First-principles data

4H-silicon carbide, substitutional Cl on the C site, 4H polytype, C(h) site, q = -1, no phonon-carrier scattering, defect concentration 1×10²⁰ cm⁻³, directionally averaged by r2SCAN + T-matrix and Boltzmann transport (remark: this method missed its lab check on dopants that give free carriers; the defect's scattering is probably a little low) → reduction of the lattice thermal conductivity at 300 K 50 %, added thermal resistivity at 300 K 2.3 m K/kW